Computed values

LiNpHfS4 (space group Imma, No. 74) by DFT-r2SCAN -> sizes of spin moments (with spin-orbit coupling, Np) 3.42 μB, net spin moment (with spin-orbit coupling) 3.87 μB per formula unit